{"formula": "NbVO4", "sg": "Pc", "case": "biaxially strained by +0.8% in the (001) plane", "xc": "CHGNet 0.3.0 (machine-learned potential)", "strain energy Es [meV per atom]": 0.830, "half-trace of the in-plane stress tensor (compression negative) [GPa]": 1.369}
{"formula": "ordered Sc0.5In0.5N", "sg": "P4/mmm", "case": "-1% uniaxial strain parallel to [001]", "xc": "r2SCAN meta-GGA", "strain energy Es [meV per atom]": 1.031, "uniaxial stress (+ tensile, − compressive) [GPa]": -2.572}
{"formula": "Al2GaPAs2", "sg": "I-4m2", "case": "biaxially strained by +3% in the (001) plane", "xc": "r2SCAN meta-GGA", "strain energy Es [meV per atom]": 14.87, "half-trace of the in-plane stress tensor (compression negative) [GPa]": 3.516}
{"formula": "WC-type niobium(III) nitride", "sg": "P-6m2", "case": "shear strain of +0.75% between the [0001] and [1-100] directions", "xc": "PET-MAD-S 1.6 (machine-learned potential)", "strain energy Es [meV per atom]": 0.321, "shear stress τ [GPa]": 1.424}
{"formula": "ordered Zr0.5Ti0.5S2", "sg": "P-3m1", "case": "shear strain of +5.4% between the [0001] and [1-100] directions", "xc": "PBE+D3(BJ)", "strain energy Es [meV per atom]": 2.604, "shear stress τ [GPa]": 0.712}
{"formula": "MgNaP", "sg": "P63mc", "case": "biaxially strained by +0.75% in the (0001) plane", "xc": "PET-MAD-S 1.6 (machine-learned potential)", "strain energy Es [meV per atom]": 1.088, "half-trace of the in-plane stress tensor (compression negative) [GPa]": 0.918}
{"formula": "ZnMg2O3", "sg": "C2/m", "case": "biaxially strained by -1% in the (001) plane", "xc": "rigid-ion Morse (force field)", "strain energy Es [meV per atom]": 2.081, "half-trace of the in-plane stress tensor (compression negative) [GPa]": -3.626}
{"formula": "tetragonal diplatinum silicide", "case": "biaxially strained by -1% in the (001) plane", "xc": "PET-OMAD-S (machine-learned potential)", "remark": "doubtful", "strain energy Es [meV per atom]": 0.703, "half-trace of the in-plane stress tensor (compression negative) [GPa]": -0.430}
{"formula": "NiPtCoFe", "sg": "Pmmm", "case": "biaxially strained by +0.8% in the (010) plane", "xc": "EAM (force field)", "strain energy Es [meV per atom]": 0.507, "half-trace of the in-plane stress tensor (compression negative) [GPa]": 0.840}
{"formula": "ThAu", "sg": "Cmcm", "case": "+0.5% biaxial strain in the (001) plane", "xc": "MACE-MPA-0 (machine-learned potential)", "strain energy Es [meV per atom]": 0.313, "half-trace of the in-plane stress tensor (compression negative) [GPa]": 0.386}
{"formula": "silicon dicarbide", "sg": "P-3m1", "case": "biaxially strained by -0.5% in the (0001) plane", "xc": "optB86b-vdW", "strain energy Es [meV per atom]": 0.845, "half-trace of the in-plane stress tensor (compression negative) [GPa]": -2.873}
{"formula": "ordered Cs2Hf0.5Zr0.5I6", "sg": "R-3m", "case": "biaxially strained by +2% in the (10-10) plane", "xc": "PET-OMat-S (machine-learned potential)", "strain energy Es [meV per atom]": 1.549, "half-trace of the in-plane stress tensor (compression negative) [GPa]": 0.235}
{"formula": "HgCdPBr", "sg": "Pmm2", "case": "uniaxially strained by +1.5% along [010], zero transverse strain", "xc": "DFT (PBEsol)", "strain energy Es [meV per atom]": 1.965, "uniaxial stress (+ tensile, − compressive) [GPa]": 1.558}
{"formula": "zinc-blende ZnS", "case": "biaxially strained by +2% in the (001) plane", "xc": "DFT (PBEsol)", "strain energy Es [meV per atom]": 4.061, "half-trace of the in-plane stress tensor (compression negative) [GPa]": 1.753}
{"formula": "ordered Hf0.25Ti0.75Si2", "sg": "Amm2", "case": "shear strain of +2.25% between the [100] and [010] directions", "xc": "PET-OMAD-S (machine-learned potential)", "strain energy Es [meV per atom]": 2.812, "shear stress τ [GPa]": 2.778}
{"formula": "strontium titanium trioxide", "sg": "Amm2", "case": "-1.5% uniaxial strain parallel to [001]", "xc": "DFT-LDA", "remark": "doubtful", "strain energy Es [meV per atom]": 2.732, "uniaxial stress (+ tensile, − compressive) [GPa]": -4.949}